DFT results

Sc4ZnMgO8 (space group F-43m); PBE+U; hole mass (harmonic mean over directions) 1.088 m_e
Zn2CdMg3Se6 (space group P3m1); revPBE; hole mass (harmonic mean over directions) 0.478 m_e
Al2Ga2SiO8 (space group C2/m), -0.8% isotropic strain within the (001) plane; DFT-PBE (remark: doubtful); hole mass (harmonic mean over directions) 3.760 m_e
ordered Ga0.625Al0.375N (space group Cm); GLLB-SC; hole mass (harmonic mean over directions) 0.600 m_e
AlSc2InO6 (space group R3), +1.5% isotropic strain within the (0001) plane; DFT-PBE; hole mass (harmonic mean over directions) 1.281 m_e
Cu3TeS3Cl (space group R3m), +1% isotropic strain within the (11-20) plane; DFT (r2SCAN) (remark: doubtful); hole mass (harmonic mean over directions) 0.971 m_e
ordered W0.5Mo0.5S2, two-dimensional crystal, uniaxial ε = +0.75% along the shortest lattice translation; GFN1-xTB (tight binding); hole mass (harmonic mean over directions) 1.137 m_e; energy relative to the unstrained cell 0.509 meV/atom; uniaxial stress, positive in tension 0.698 N/m
ZnMgGe2O6 (space group R3), uniaxial ε_[11-20] = +2.4%, ε_⊥ = 0; mBJ; hole mass (harmonic mean over directions) 2.362 m_e
Ta2InLuO8 (space group P2), +3% isotropic strain within the (001) plane; DFT (r2SCAN) (remark: doubtful); hole mass (harmonic mean over directions) 1.731 m_e; energy relative to the unstrained cell 18.85 meV/atom
SnCdO2 (space group P4mm), at a pressure of 1 GPa; vdW-DF-C09 (remark: doubtful: it relaxed to a cell whose proportions differ from the given one's by over 8%); hole mass (harmonic mean over directions) 0.561 m_e
TaScPb2O6 (space group Amm2); DFT (r2SCAN); hole mass (harmonic mean over directions) 0.613 m_e; shear modulus (Hill average) 53.62 GPa; Young's modulus (Hill average) 139.5 GPa; Poisson's ratio (Hill average) 0.300; longitudinal speed of sound in a polycrystal 4.610 km/s
H4AsF (space group P63mc); PBE+D4 (remark: doubtful); hole mass (harmonic mean over directions) 4.302 m_e
LaTeF (space group P4/nmm); PBE+D3; hole mass (harmonic mean over directions) 0.384 m_e
SrGeMoO6 (space group P312), -2.25% biaxial strain in the (11-20) plane; DFT-PBE (remark: doubtful); hole mass (harmonic mean over directions) 2.570 m_e
ordered Cd0.25Zn0.75S (space group P3m1); DFT-PBE; hole mass (harmonic mean over directions) 0.483 m_e
rutile ZnF2 (space group P42/mnm), -0.8% uniaxial strain along [100]; optB88-vdW (remark: doubtful); hole mass (harmonic mean over directions) 3.020 m_e